monoclinic GaAgP2S6 [C2] | rev-vdW-DF2 | median optical excitation energy 5.042 eV